Computed values

Zr2NiRh (Amm2)
functional: DFT (r2SCAN)
spectral reflectance R(λ) at 450 nm: 50 %
spectral reflectance R(λ) at 550 nm: 54 %
spectral reflectance R(λ) at 633 nm: 57 %
spectral reflectance R(λ) at 650 nm: 57 %

Nb2Ru3Ga (P4/mmm)
functional: DFT (r2SCAN)
spectral reflectance R(λ) at 450 nm: 56 %
spectral reflectance R(λ) at 550 nm: 56 %
spectral reflectance R(λ) at 633 nm: 55 %
spectral reflectance R(λ) at 650 nm: 55 %

TaVRh (P4mm)
functional: DFT (r2SCAN)
spectral reflectance R(λ) at 450 nm: 56 %
spectral reflectance R(λ) at 550 nm: 59 %
spectral reflectance R(λ) at 633 nm: 62 %
spectral reflectance R(λ) at 650 nm: 62 %

MoCuP2 (P63/mmc)
functional: DFT (r2SCAN)
spectral reflectance R(λ) at 450 nm: 46 %
spectral reflectance R(λ) at 550 nm: 50 %
spectral reflectance R(λ) at 633 nm: 45 %
spectral reflectance R(λ) at 650 nm: 46 %

Ba4LaS5 (I4/m)
functional: r²SCAN+rVV10
spectral reflectance R(λ) at 450 nm: 14 %
spectral reflectance R(λ) at 550 nm: 10 %
spectral reflectance R(λ) at 633 nm: 7 %
spectral reflectance R(λ) at 650 nm: 6 %

InTa3S6 (P63/mcm)
functional: DFT (r2SCAN)
spectral reflectance R(λ) at 450 nm: 31 %
spectral reflectance R(λ) at 550 nm: 28 %
spectral reflectance R(λ) at 633 nm: 24 %
spectral reflectance R(λ) at 650 nm: 24 %

HfIr3Al2 (P4/mmm)
functional: DFT (r2SCAN)
spectral reflectance R(λ) at 450 nm: 52 %
spectral reflectance R(λ) at 550 nm: 47 %
spectral reflectance R(λ) at 633 nm: 43 %
spectral reflectance R(λ) at 650 nm: 42 %

PdCuAg (Cmcm)
functional: DFT (r2SCAN)
spectral reflectance R(λ) at 450 nm: 55 %
spectral reflectance R(λ) at 550 nm: 56 %
spectral reflectance R(λ) at 633 nm: 60 %
spectral reflectance R(λ) at 650 nm: 61 %